First-principles data

## CH₃C adsorbed on the N/Ti-terminated TiN(100) surface
rev-vdW-DF2 results
closest C(ads)–N(surf) contact: 1.41 angstrom
closest C(ads)–Ti(surf) contact: 2.17 angstrom
adsorbate C–C bond length: 1.51 angstrom
longest intra-adsorbate C-H bond length: 1.11 angstrom